Computed values

Calculations on W at the Nb position (site 2 of 2) in α-Nb₂C (Pnma) (1/16 substitution) with DFT-HSE06 yield a substitution energy of 0.68 eV.
Calculations on a substitutional Zr dopant in Ru (1/36 substitution) with DFT-PBEsol yield a substitution energy of -0.14 eV.
Calculations on Al substituting for Hg in AgHg2InTe4 (I-42m) (1 in 8) with DFT-PBEsol (remark: doubtful) yield a substitution energy of -0.15 eV.
Calculations on Li substituting for Hf in Co2HfSi2 (I4/mmm) (1 in 5) with rMS-RPBEl (remark: doubtful: it includes the strain energy of another functional's geometry) yield a substitution energy of 2.25 eV.
Calculations on P at the Si position (site 7 of 10) in SnGe₃Si₁₀ (R3m) (1/30 substitution) with DFT-HSE06 yield a substitution energy of 0.47 eV.
Calculations on Sn substituting for Al in Mg3ZnAl3 (P63/m) (1 in 12) with PET-MAD-S 1.6 (machine-learned potential) yield a substitution energy of 0.22 eV.
Calculations on Al at the Si position (next to 2 Ge and 2 Si) in GeSi₂ (P2/m) (1/16 substitution) with DFT-r2SCAN yield a substitution energy of 0.75 eV.
With mBEEF, we obtain for Se at the As position (site 3 of 3) in Al₅BN₃As₃ (P3m1) (1/12 substitution) (remark: doubtful: it includes the strain energy of another functional's geometry) a substitution energy of -0.13 eV.
Calculations on P substituting for N (next to 1 Al, 4 Sc and 1 Y) in YSc2AlN4 (Cmmm) (1 in 16) with DFT (LDA) (remark: doubtful: it includes the strain energy of another functional's geometry) yield a substitution energy of 3.79 eV.
With SevenNet-l3i5 (machine-learned potential), we obtain for Au substituting for Cu in Rb2NaCuF6 (Fm-3m) (1 in 4) a substitution energy of 1.79 eV.
With DFT-PBEsol, we obtain for Co at the Ir position in IrRh₇ (Fm-3m) (1/4 substitution) a substitution energy of 0.25 eV.
With MS-PBEl, we obtain for I at the Se position (site 1 of 4) in ZrSn₃Se₈ (P-1) (1/16 substitution) (remark: doubtful: it includes the strain energy of another functional's geometry) a substitution energy of -0.24 eV.